First-principles data

crystal; symmetry; functional; mean atomic volume [Å³ per atom]
HfMo2N5Ti2; R-3m; DFT (PBEsol); 10